[transition-state theory on HSE06-D3(BJ)//r2SCAN+rVV10] amorphous HfO2 with 6.7 OH per nm², reaction O-[C4H12NSi]* + HfCp2Cl2 → O-Hf(C5H5)2Cl* + [C4H12NSi]Cl (HfCp2Cl2 = dichlorobis(cyclopentadienyl)hafnium) at a full inhibitor layer of bis(dimethylamino)dimethylsilane (bound by SiMe2(NMe2)2 + H* → SiC4H12N* + C2H7N; 1.7 per nm²), less one molecule per cell,, 1.19 nm² cell, gas at 10 Pa (remark: not checked against measurements; an unconfirmed saddle; one patch of a glass that a learned potential made; with estimated vibrations): log10 of the first-order rate constant for reaction of the adsorbed species, in s⁻¹, at 250 °C = -13.2
[transition-state theory on ωB97M-V//r2SCAN+rVV10] α-cristobalite SiO2(101) (Si-H coverage 4.9 nm⁻²), reaction SiMe3(NMe2) → SiMe3* + NMe2* (opening one of the surface's Si-O bonds; SiMe3(NMe2) = (dimethylamino)trimethylsilane), 1.63 nm² surface unit cell, gas-phase pressure of 10 Pa (remark: r2SCAN+rVV10 missed its lab check on sticking probabilities; with estimated vibrations): log10 of the first-order rate constant for reaction of the adsorbed species, in s⁻¹, at 250 °C = -7.0
[transition-state theory on optB88-vdW//r2SCAN+rVV10] a-Si3N4 with 4.3 NH2/nm² and 4.3 NH/nm², reaction [C7H5O2]* + HfCl4 → Cl* + [C7H5O2]HfCl3 at a full inhibitor layer of benzoic acid (bound by PhCOOH + NH2* → C7H5O2* + NH3; 4.3 per nm²), less one molecule per cell,, 1.16 nm² surface unit cell, gas-phase pressure of 10 Pa (remark: not checked against measurements; its edge-sharing tetrahedra may be unusually reactive; one patch of a glass that a learned potential made; the slab has a lower form; with estimated vibrations): log10 of the first-order rate constant for reaction of the adsorbed species, in s⁻¹, at 250 °C = -7.5
[transition-state theory on optB88-vdW//r2SCAN+rVV10] clean Ru(0001) surface, reaction [C2F3O2]* + HfCp(NMe2)3 → NMe2* + [C2F3O2]Hf(C5H5)(NMe2)2* (HfCp(NMe2)3 = (cyclopentadienyl)tris(dimethylamido)hafnium) at a full inhibitor layer of CF3COOH (bound by CF3COOH → C2O2F3* + ½ H2; 6.3 per nm²), less one molecule per cell,, 1.57 nm² surface unit cell, gas-phase pressure of 10 Pa (remark: not checked against measurements; from a constrained structure, not a true saddle; the adsorbed precursor is ionized, so this holds only at about one per cell; with estimated vibrations): log10 of the first-order rate constant for reaction of the adsorbed species, in s⁻¹, at 250 °C = -35.8
[transition-state theory on optB88-vdW//r2SCAN+rVV10] clean Cu(111) surface, reaction [C11H19O2]* + Hf(NMe2)4 → NMe2* + [C11H19O2]Hf(NMe2)3* (Hf(NMe2)4 = tetrakis(dimethylamido)hafnium) at a full inhibitor layer of 2,2,6,6-tetramethyl-3,5-heptanedione (enol) (bound by Hthd → C11H19O2* + ½ H2; 1.3 per nm²), 1.48 nm² surface unit cell, gas-phase pressure of 10 Pa (remark: not checked against measurements; an unconfirmed saddle; with estimated vibrations): log10 of the first-order rate constant for reaction of the adsorbed species, in s⁻¹, at 250 °C = 12.5, lg(rf / s⁻¹) per site, reverse reaction excluded, T = 250 °C = 4.1
[transition-state theory on rev-vdW-DF2//r2SCAN+rVV10] clean W(110) surface, reaction RuCpEt(CO)2 → Ru(C5H5)(CO)2* + Et* (RuCpEt(CO)2 = dicarbonyl(cyclopentadienyl)(ethyl)ruthenium), 1.13 nm² surface unit cell, gas-phase pressure of 10 Pa (remark: this method missed its lab check on sticking probabilities; with estimated vibrations): log10 of the first-order rate constant for reaction of the adsorbed species, in s⁻¹, at 250 °C = 8.3
[transition-state theory on rev-vdW-DF2//r2SCAN+rVV10] amorphous Al2O3 film surface with an areal OH density of 7.2/nm², reaction BuCCH → C6H9* + H* (by C-H scission; BuCCH = 1-hexyne), 1.11 nm² surface unit cell, gas-phase pressure of 10 Pa (remark: this method missed its lab check on sticking probabilities; a lower path may exist; includes a surface proton's move; one patch of a glass that a learned potential made; the slab has a lower form; with estimated vibrations): log10 of the first-order rate constant for reaction of the adsorbed species, in s⁻¹, at 250 °C = 0.1
[transition-state theory on optB88-vdW//r2SCAN+rVV10] Si(100)-(2×1), with one H on each dimer atom, reaction Si-H* + Ge2H6 → Si-GeH2(GeH3)* + H2, 1.18 nm² cell, gas at 10 Pa (remark: r2SCAN+rVV10 missed its lab check on sticking probabilities; with estimated vibrations): log10 of the first-order rate constant for reaction of the adsorbed species, in s⁻¹, at 250 °C = -7.0